DFT results

With vdW-DF3-opt2, we obtain for CaSnSe2 (P4/mmm, tetragonal) (remark: doubtful) a ΔE_mix vs. Fm-3m SnSe and Fm-3m CaSe of 1.576 meV per atom.